Computed values

formula & system & functional & remark & result \\
\hline
O vacancy near the amorphous HfO2/amorphous InGa3Zn2O8 interface & 1.7 Å deep in the a-InGa3Zn2O8 layer measured from interface 2, bonded to 2 Ga, 1 In and 1 Zn & HSE06 & one site in one model; one charge is only metastable; the glass itself may hold the carrier; a nearby site is lower; a lower state of another sort isn't counted; not converged with the cell's size; a lower structure may be missing; this method missed its lab check & ε(+2/+1) − E_VBM, a-InGa3Zn2O8 3.54 eV; (+2/+1) charge transition level below the CBM of amorphous InGa3Zn2O8 -0.68 eV; ε(+2/+1) − E_VBM, a-HfO2 3.42 eV; (+2/+1) charge transition level below the CBM of amorphous HfO2 2.13 eV \\
O vacancy near the amorphous Al2O3/amorphous InGa3Zn2O8 interface & 3.9 Å from interface 2 in a-InGa3Zn2O8, coordinated by 2 Ga and 1 Zn & HSE06 & one site in one model; a metastable level; the glass itself may hold the carrier; this method missed its lab check & ε(+1/0) − E_VBM, a-InGa3Zn2O8 1.96 eV; (+1/0) charge transition level below the CBM of amorphous InGa3Zn2O8 0.90 eV; ε(+1/0) − E_VBM, a-Al2O3 1.56 eV; (+1/0) charge transition level below the CBM of amorphous Al2O3 3.87 eV \\